{"compound": "O3SrZr", "space_group": "Imma", "system": "sheared by +1.2% between the [010] and [001] axes", "method": "HSE06@PBE", "calculated band-gap energy [eV]": 5.53}
{"compound": "W3MoTe8", "space_group": "Pm", "method": "PBE+D3(BJ)", "a-axis lattice constant [Å]": 6.274, "lattice constant b [Å]": 3.481, "unit-cell parameter c [Å]": 13.41, "density [g/cm^3]": 9.458, "mean NN distance [Å]": 2.736, "lattice angle β of the conventional cell [degrees]": 90.05}
{"compound": "ordered NaTa0.5Nb0.5O3", "space_group": "R3", "system": "sheared by +2.25% between the [1-100] and [0001] axes", "method": "PBE0@PBE", "calculated E_g (direct) [eV]": 7.040}
{"compound": "AuInLi6S4", "space_group": "R-3", "method": "PET-OMAD-S (machine-learned potential)", "E_form [eV per atom]": -0.86}